AlSe2 (Pa-3) was studied in r2SCAN+rVV10 (remark: doubtful: it includes the strain energy of another functional's geometry), where its relative energy vs. the P1 polymorph equals 139.2 meV atom⁻¹.